First-principles data

* monoclinic HfO2 (space group P21/c), N on O's site, charge +2, spin 1/2, on the O site with 3 Hf at a mean 2.08 Å, about C1 symmetry, nucleus: N with 1 O at 1.39 Å and 2 Hf at 2.14 to 2.24 Å, part of the defect and with the most spin: PBEsol on HSE06 geometries ¹⁴N isotropic hyperfine coupling constant 22.2 MHz, dipolar hyperfine coupling T of ¹⁴N (A∥ = A_iso + 2T) 35.8 MHz, ¹⁴N nuclear quadrupole coupling constant -6.59 MHz, Voronoi atomic spin population ρ 0.703 electrons
* β-N₄Si₃, Fe-for-Si substitution, charge +1, spin 5/2, about Cs symmetry, nucleus: N with 2 Si at 1.76 Å and 1 Fe at 2.00 Å, 2.0 Å from the atom with the most spin: r²SCAN on HSE06 geometries (remark: a state with opposed spins is lower; not HSE06's ground state; in a test radical the isotropic part was over 25% off the all-electron value) ¹⁴N isotropic hyperfine coupling constant 15.2 MHz, dipolar hyperfine coupling T of ¹⁴N (A∥ = A_iso + 2T) 5.50 MHz
* zinc-blende BN, nitrogen–boron divacancy, charge +1, spin 1/2, about Cs symmetry, nucleus: N with 4 B at 1.56 to 1.58 Å, 2.44 Å from the atom with the most spin, mean of 2 alike: DD-PBE0 on HSE06 geometries ¹⁴N isotropic hyperfine coupling constant 7.08 MHz, dipolar hyperfine coupling T of ¹⁴N (A∥ = A_iso + 2T) 2.49 MHz, ¹⁴N nuclear quadrupole coupling constant 0.26 MHz, Voronoi atomic spin population ρ 0.038 electrons
* GaN, Ga vacancy defect, charge -2, spin 1/2, about Cs symmetry, nucleus: N with 4 Ga at 1.94 to 1.96 Å, 2.97 Å from the atom with the most spin, mean of 2 alike: HSE06 ¹⁴N isotropic hyperfine coupling constant 4.97 MHz, dipolar hyperfine coupling T of ¹⁴N (A∥ = A_iso + 2T) 2.00 MHz, ¹⁴N nuclear quadrupole coupling constant -0.05 MHz, Voronoi atomic spin population ρ 0.035 electrons, local s-channel spin population (PAW-sphere projection) 0.002 electrons, p-orbital spin population in the atom's PAW sphere 0.025 electrons
* AlN, Al self-interstitial, charge 0, spin 1/2, about Cs symmetry, nucleus: N with 5 Al at 1.94 to 2.12 Å, 3.82 Å from the atom with the most spin, mean of 2 alike: DD-PBE0 on HSE06 geometries ¹⁴N isotropic hyperfine coupling constant 17.3 MHz, dipolar hyperfine coupling T of ¹⁴N (A∥ = A_iso + 2T) 0.94 MHz, ¹⁴N nuclear quadrupole coupling constant -0.35 MHz, Voronoi atomic spin population ρ 0.028 electrons
* N₂OSi₂ (space group Cmc2₁), P-for-Si substitution, charge 0, spin 1/2, about C1 symmetry, nucleus: N with 2 Si at 1.71 Å and 1 P at 1.81 Å, 1.81 Å from the atom with the most spin: HSE06 (remark: this charge is never the stable one) ¹⁴N isotropic hyperfine coupling constant 80.4 MHz, dipolar hyperfine coupling T of ¹⁴N (A∥ = A_iso + 2T) 9.97 MHz, ¹⁴N nuclear quadrupole coupling constant -2.54 MHz, quadrupolar asymmetry parameter ηQ 0.57, Voronoi atomic spin population ρ 0.209 electrons, local s-channel spin population (PAW-sphere projection) 0.027 electrons
* β-CSi, C vacancy defect paired with a N-for-C substitution, 3C polytype, charge 0, spin 1/2, about Cs symmetry, nucleus: N with 3 Si at 1.79 to 1.80 Å, part of the defect, 3.63 Å from the atom with the most spin: r²SCAN on HSE06 geometries (remark: in a test radical the isotropic part was over 25% off the all-electron value) ¹⁴N isotropic hyperfine coupling constant -2.79 MHz, dipolar hyperfine coupling T of ¹⁴N (A∥ = A_iso + 2T) -0.17 MHz
* OZn, interstitial H paired with a N-for-O substitution, charge +1, spin 1/2, about Cs symmetry, nucleus: N with 1 H at 1.03 Å and 3 Zn at 1.98 to 2.30 Å, part of the defect and with the most spin: HSE06 ¹⁴N isotropic hyperfine coupling constant 26.8 MHz, dipolar hyperfine coupling T of ¹⁴N (A∥ = A_iso + 2T) 36.2 MHz, Voronoi atomic spin population ρ 0.723 electrons, local s-channel spin population (PAW-sphere projection) 0.019 electrons, p-orbital spin population in the atom's PAW sphere 0.499 electrons
* diamond cubic Si (space group Fd-3m), Ge on Si's site next to N on Si's site, charge 0, spin 1/2, about C3v symmetry, nucleus: N with 3 Si at 1.84 Å, part of the defect, 3.09 Å from the atom with the most spin: r²SCAN on HSE06 geometries (remark: sensitive to the k-mesh; in a test radical the isotropic part was over 25% off the all-electron value) ¹⁴N isotropic hyperfine coupling constant 40.8 MHz, dipolar hyperfine coupling T of ¹⁴N (A∥ = A_iso + 2T) 2.38 MHz